Q: What does r²SCAN give for Sc2Cu3Al5 (Cmc2_1)?
A: The DOS at EF is 0.37 per eV per atom.

Task: estimate the r²SCAN result for TiNiGe2 (P4/nmm).
Answer: DOS at EF 0.63 per eV per atom